TaPt (Pmma, orthorhombic) by rev-vdW-DF2 => density of states within about 0.2 eV of the Fermi level 0.782 states/eV per atom, mean Fermi velocity 4.053 10⁵ m/s
Ir4RhAl5 (P4/mmm), (110) surface, 4.2 Å film by rMS-RPBEl => density of states within about 0.2 eV of the Fermi level 0.706 states/eV per atom
RhPd5 (P4/mmm) by DFT-HSE06 => density of states within about 0.2 eV of the Fermi level 1.090 states/eV per atom
InAl7N8 (Pm), C substituting for N (site 2 of 8), 1 in 16 by r²SCAN+D3(BJ) (remark: doubtful: the moment doesn't fit the electron count, so bands are partly filled on this k-mesh) => net spin moment of the cell 0.875 μB, largest spin moment on one atom 0.439 μB